Calculated properties

Formula & Symmetry & Functional & ΔH$_{mix}$ relative to In$_2$GaBAs$_4$ (Pmm2) and Al$_2$GaBAs$_4$ (Pmm2) [meV/atom] \\
\hline
AlInGaBAs4 & Pm & HSEsol & 3.020 \\